| formula | space group | system | functional | remark | result |
|---|---|---|---|---|---|
| monoclinic HfO2 | #14 | Si at the Hf position paired with Si at the Hf position, most favourable atomic arrangement for each defect charge | HSE06 hybrid DFT | it may have changed its form; not checked against measurements | E_form(ε_biax = -2%) − E_form(ε_biax = 0), (001) plane, q = -2, EF = EV -238 meV |
| rhombohedral LaAlO3 | #167 | Hf at the Al position paired with interstitial H, most favourable atomic arrangement for each defect charge | HSE06 hybrid DFT | rough, as the host's stress is far from linear; the supercell may bias an open shell's anisotropy; it may have changed its form; not checked against measurements | E_form(ε_biax = -2%) − E_form(ε_biax = 0), (001) plane, q = +1, EF = EV 918 meV; change in defect formation energy at +1% strain under uniaxial stress along [100] for charge state +1, most favorable orientation, Fermi level at the VBM -112 meV |